When GeCO4 (space group C2) (at 5 GPa) is calculated with DFT-PBE, the volume is 12.5 Å³/atom.
We ran GFN1-xTB (tight binding) on ordered Si0.5Ge0.5 (space group R3m) and found that its volume is 23.1 Å³/atom.
We ran PBE+D3(BJ) on ordered SnS1.75Se0.25 (space group Cm) and found that its volume is 22.9 Å³/atom.
We ran PET-OMAD-S (machine-learned potential) on Hf2TiN3 (space group C2/c) and found that its volume is 10.7 Å³/atom.